Computed values

At the r2SCAN+rVV10 with HSE06 band edges level, an YRh2 (100)/Cs2PtCl6 (100) stack, fit 2 (remark: this method failed a lab check: a barrier's change between two metals on one substrate) shows an n-type Schottky barrier height of 1.04 eV and a p-type Schottky barrier height of 2.11 eV.